Calculated properties

1. monoclinic HfO2 (space group P21/c), interstitial C, charge -1, spin 1/2, about C1 symmetry, nucleus: O with 4 Hf at 2.12 to 2.32 Å, 2.64 Å from the atom with the most spin: PBEsol on HSE06 geometries (remark: this charge is never the stable one) ¹⁷O hyperfine coupling (A_xx + A_yy + A_zz)/3 -3.58 MHz, axial component of the ¹⁷O hyperfine tensor, (A∥ − A_iso)/2 -2.83 MHz, Voronoi spin population of the atom 0.020 electrons
2. low quartz (SiO₂), Oᵢ–As_Si pair, charge 0, spin 1/2, about C1 symmetry, nucleus: O with 1 Si at 1.61 Å and 1 As at 1.75 Å, 2.4 Å from the atom with the most spin: HSE06 ¹⁷O hyperfine coupling (A_xx + A_yy + A_zz)/3 -4.99 MHz, axial component of the ¹⁷O hyperfine tensor, (A∥ − A_iso)/2 -6.69 MHz, electric quadrupole interaction constant eQV_zz/h of O-17 -7.58 MHz, asymmetry parameter η 0.24, Voronoi spin population of the atom 0.030 electrons, s-projected spin magnetization within the atom's PAW sphere 0.001 electrons
3. sapphire (Al₂O₃), Cuᵢ center, charge +2, spin 1/2, about Ci symmetry, nucleus: O with 4 Al at 1.89 to 2.08 Å and 1 Cu at 2.06 Å, 2.06 Å from the atom with the most spin, mean of 2 alike: DD-PBE0 on HSE06 geometries ¹⁷O hyperfine coupling (A_xx + A_yy + A_zz)/3 4.17 MHz, axial component of the ¹⁷O hyperfine tensor, (A∥ − A_iso)/2 -0.63 MHz, electric quadrupole interaction constant eQV_zz/h of O-17 2.05 MHz, Voronoi spin population of the atom -0.005 electrons